crystal	symmetry	system	theory	remark	result
Au4V2O7	P-3m1	-	GGA-PBE	doubtful	density of states N(E) averaged over approximately E_F ± 0.4 eV 0.333 states/eV per atom
RuCo2PtSi8	Pmmm	at 12 GPa	GGA-PBE	-	density of states N(E) averaged over approximately E_F ± 0.4 eV 0.295 states/eV per atom
Ta2NbMoCo8	P3m1	-1.6% uniaxial strain along [0001]	GGA-PBEsol	-	density of states N(E) averaged over approximately E_F ± 0.4 eV 1.473 states/eV per atom; spin polarization near the Fermi level -10.29 %; largest atomic spin magnetic moment 1.079 μ_B
LiAuSb	P-43m	-	rev-vdW-DF2	-	density of states N(E) averaged over approximately E_F ± 0.4 eV 0.456 states/eV per atom; energy difference ΔE with respect to the F-43m ordered configuration 85.19 meV per atom
Hf4Ti3N7	R-3m	+3% uniaxial strain along [0001]	r²SCAN	-	density of states N(E) averaged over approximately E_F ± 0.4 eV 0.353 states/eV per atom; ΔE vs. the undeformed cell 11.12 meV per atom; uniaxial stress (+ tensile, − compressive) 10.93 GPa
MgCo6Ge6	P6/mmm	-	GGA-PBEsol	-	density of states N(E) averaged over approximately E_F ± 0.4 eV 0.561 states/eV per atom
NbVN2	Pmma	-	GGA-PBE	-	density of states N(E) averaged over approximately E_F ± 0.4 eV 0.355 states/eV per atom; energy difference ΔE with respect to the P-6m2 ordered configuration -15.29 meV per atom
W3SnSSe7	P3m1	-	GFN1-xTB (tight binding)	doubtful: it relaxed to a cell whose proportions differ from the given one's by over 8%	density of states N(E) averaged over approximately E_F ± 0.4 eV 0.144 states/eV per atom
ordered Hf0.25Zr0.5Ti0.25Si2	Amm2	-	r²SCAN	-	density of states N(E) averaged over approximately E_F ± 0.4 eV 0.253 states/eV per atom
Ti2NbCo4Al5	Pm	-2.25% biaxial strain in the (100) plane	GGA-PBE	-	density of states N(E) averaged over approximately E_F ± 0.4 eV 0.765 states/eV per atom
ZnNi2O4	Fd-3m	+2.4% biaxial strain in the (111) plane	GGA-PBE	-	density of states N(E) averaged over approximately E_F ± 0.4 eV 0.515 states/eV per atom; largest atomic spin magnetic moment 0.934 μ_B; ΔE vs. the undeformed cell 9.680 meV per atom; mean in-plane stress (negative in compression) 6.643 GPa
In6N5P	P3m1	-	AM05	-	density of states N(E) averaged over approximately E_F ± 0.4 eV 0.064 states/eV per atom
ZrPbTe4	Cmc21	-	vdW-DF-C09	-	density of states N(E) averaged over approximately E_F ± 0.4 eV 0.194 states/eV per atom
VNbO4	Pc	-	r²SCAN	-	density of states N(E) averaged over approximately E_F ± 0.4 eV 0.245 states/eV per atom; spin polarization near the Fermi level 89.98 %; largest atomic spin magnetic moment 1.727 μ_B
Al8C3Sn3	C2/m	-	r²SCAN	-	density of states N(E) averaged over approximately E_F ± 0.4 eV 0.225 states/eV per atom
Ta3Mo2CrN6	C2/m	-0.75% biaxial strain in the (001) plane	GGA-PBEsol	-	density of states N(E) averaged over approximately E_F ± 0.4 eV 0.384 states/eV per atom